SevenNet-l3i5 (machine-learned potential) predicts that Bi(Se) in K₂CdSe₂O₆ (R-3m) (1 in 8) has an energy of substitution of 1.41 eV.

r²SCAN predicts that CuPt-ordered Ga₀.₅In₀.₅As has a theoretical E_LUMO − E_HOMO of 0.106 eV.

GGA-PBE gives the (110) surface of Fe2CoPd (P4/mmm) (7.8 Å film) an average nearest-neighbour interatomic distance of 2.458 Å, a vertical distance between the film's topmost and bottommost nuclei of 5.899 Å and a separation of the closest pair of atoms of 2.375 Å.

r²SCAN gives a (010) slab of In₂GaAsP₂ (Cc) (18.5 Å film) a VBM depth below vacuum of 5.35 eV.

GGA-PBEsol predicts that a (001) slab of AgFeAs (P4/nmm) (6.0 Å film) (remark: doubtful) has a surface energy per unit area of 0.87 J m-2.

r²SCAN predicts that Cs₂PtClF₅ (I4mm) has a static dielectric constant κ of 6.7.

GLLB-SC predicts that hafnon (HfSiO₄) has a theoretical band-gap energy of 9.02 eV. In experiments on HfSiO4 (amorphous), the band gap is 6.0 eV.

PET-OMat-S (machine-learned potential) predicts that AuCu₃Sn₄ (C2/m) has a ΔHf of -0.07 eV atom⁻¹.